Computed values

formula & space group & theory & remark & result \\
\hline
Ni6AlGaSi4 & P6/mmm & HSE06 hybrid DFT & - & elastic constant C33 360.9 GPa; elastic constant C44 74.69 GPa; Poisson's ratio (Hill average) 0.284; longitudinal speed of sound in a polycrystal 6.923 km/s; transverse speed of sound in a polycrystal 3.800 km/s; elastic Debye temperature 538.7 K \\
IrCoSi & P4/nmm, #129 & GGA-PBEsol & doubtful & elastic constant C33 501.4 GPa; Poisson's ratio (Hill average) 0.355; longitudinal speed of sound in a polycrystal 5.546 km/s \\